HSE06 on r2SCAN+rVV10 geometries gives polar orthorhombic (Pca21) ZrO2 with Y on 6.25% of the cation sites and Ta on 6.25% of the cation sites ((001) film at +2% biaxial strain, one quasi-random Zr28Y2Ta2O64 cell, uniform polarization reversal with the polar and spacer layers swapping roles) (remark: not checked against measurements; the path passes a structure below both polar states; may be too low, as this method's own top may lie elsewhere) a polarization switching barrier of 0.3 meV per formula unit.
LDA gives Gd-substituted polar orthorhombic ZrO2 with Gd on 6.25% of cation sites and 1.56% of the O sites vacant to compensate it ((001) epitaxial film, 0% biaxial strain, alloy modeled by one Zr30Gd2O63 SQS, polarization reversal of 32 formula units along the lowest path found without constraints) (remark: not checked against measurements) a polarization switching barrier of 16.1 meV per formula unit.
HSE06 on r2SCAN+rVV10 geometries predicts that wurtzite AlN co-doped with Zn (4.17% of cation sites) and Ta (2.08% of cation sites) (zero stress, single Al45Zn2TaN48 SQS, homogeneous polarization switching via the nonpolar h-BN-like phase) (remark: not checked against measurements) has a polarization switching barrier of 210.0 meV per formula unit.
PBEsol gives wurtzite-type ZnO with calcium substituted on 8.33% of the cation sites (zero stress, single Zn44Ca4O48 SQS, homogeneous polarization switching via the nonpolar h-BN-like phase) (remark: not checked against measurements) a polarization switching barrier of 104.4 meV per formula unit, a ΔE between final and initial polarization states, E_final − E_initial, with dopants kept on their original sites of 0.0 meV per formula unit and a ferroelectric polarization P_s along c, half of the total reversal 2P_s of 81.4 μC/cm2.
LDA gives orthorhombic Pca2₁ HfO2 with Zr on 75% of cation sites, the dopants ordered in consecutive neighbouring cation planes perpendicular to the polar phase's a axis (zero stress, Zr24Hf8O64 supercell, homogeneous polarization switching via the tetragonal phase) (remark: not checked against measurements) a polarization switching barrier of 47.2 meV per formula unit, a ΔE between final and initial polarization states, E_final − E_initial, with dopants kept on their original sites of 0.1 meV per formula unit and a ferroelectric polarization P_s along c, half of the total reversal 2P_s of 56.6 μC/cm2.
r2SCAN predicts that Y-substituted polar orthorhombic HfO2 with Y on 12.5% of cation sites and 3.12% of the O sites vacant to compensate it (unstressed, one Hf28Y4O62 SQS, uniform polarization inversion, polar → tetragonal → reversed polar) (remark: not checked against measurements) has a polarization switching barrier of 41.3 meV per formula unit and a ΔE between final and initial polarization states, E_final − E_initial, with dopants kept on their original sites of 35.5 meV per formula unit.
PBEsol gives Ca-substituted polar orthorhombic HfO2 with Ca on 3.12% of cation sites and 1.56% of the O sites vacant to compensate it (unstressed, one Hf31CaO63 SQS, uniform polarization inversion, polar → tetragonal → reversed polar) (remark: not checked against measurements) a polarization switching barrier of 61.1 meV per formula unit, a ΔE between final and initial polarization states, E_final − E_initial, with dopants kept on their original sites of 15.2 meV per formula unit and a ferroelectric polarization P_s along c, half of the total reversal 2P_s of 49.9 μC/cm2.
PBEsol predicts that polar orthorhombic Hf0.5Zr0.5O2 (space group Pca2_1) with 6.25% of the cations replaced by Lu and 6.25% by Ta (stress-free cell, one SQS of composition Hf14Zr14Lu2Ta2O64, uniform +P to -P reversal, polar ↔ spacer layers) (remark: not checked against measurements; another path to the same state is lower) has a polarization switching barrier of 87.8 meV per formula unit.
LDA predicts that polar orthorhombic HfO2 (space group Pca2_1) with 3.12% of the cations replaced by Sc and 3.12% by Nb (zero stress, single Hf30ScNbO64 SQS, lowest-energy unconstrained switching path found, 32 f.u. reversed) (remark: not checked against measurements) has a polarization switching barrier of 56.4 meV per formula unit.
LDA predicts that polar orthorhombic Hf0.5Zr0.5O2 whose cation sites are 3.12% Al and 3.12% Y, with 1.56% of the O sites vacant to compensate (zero stress, single Hf15Zr15AlYO63 SQS, lowest-energy unconstrained switching path found, 32 f.u. reversed) (remark: not checked against measurements) has a polarization switching barrier of 13.4 meV per formula unit.
r2SCAN predicts that cation–anion codoped Pca2₁ HfO2 (Sc on 12.5% of cation sites, F on 6.25% of anion sites) (unstressed, one Hf28Sc4O60F4 SQS, uniform polarization inversion, polar → tetragonal → reversed polar) (remark: not checked against measurements; the tetragonal structure is distorted) has a polarization switching barrier of 85.4 meV per formula unit, a ΔE between final and initial polarization states, E_final − E_initial, with dopants kept on their original sites of 4.7 meV per formula unit and a ferroelectric polarization P_s along c, half of the total reversal 2P_s of 47.8 μC/cm2.
PBEsol gives wurtzite AlN with B on 8.33% of the cation sites ((0001) film at +1% biaxial strain, one quasi-random Al44B4N48 cell, uniform polarization reversal through the layered hexagonal structure) (remark: not checked against measurements) a polarization switching barrier of 315.7 meV per formula unit and a ΔE between final and initial polarization states, E_final − E_initial, with dopants kept on their original sites of 0.0 meV per formula unit.